First-principles data

According to PET-OMAD-S (machine-learned potential), ZnRu₂Y₃ (space group P4/mmm) has a C44 of 35.41 GPa, a Hill-averaged Poisson ratio of 0.304, a longitudinal sound velocity vl (polycrystalline) of 4.375 km/s, a polycrystalline transverse sound velocity of 2.320 km/s and a θD from the mean sound velocity of 284.6 K. At the PET-OMAD-S (machine-learned potential) level, Mg4Ru2CuAg (space group P4/mmm) (1 + 1 superlattice) shows a C44 of 78.06 GPa, a Hill-averaged Poisson ratio of 0.281, a longitudinal sound velocity vl (polycrystalline) of 5.207 km/s, a polycrystalline transverse sound velocity of 2.874 km/s and a θD from the mean sound velocity of 384.5 K.